Formula, Case, Functional, Remark, Lattice thermal conductivity at 300 K (with only the defect's mass change) [W/(m K)]
4H-SiC, "tantalum substituting for silicon, polytype 4H, cubic (k) Si site, charge state +1, N_def = 1E20 cm^-3, direction-averaged, carrier scattering of phonons omitted", HSE06 (partly with r2SCAN force constants) + T-matrix and Boltzmann transport, "the same calculation in r2SCAN missed its lab check on dopants that give free carriers; from a small supercell, whose images affect the defect strongly", 149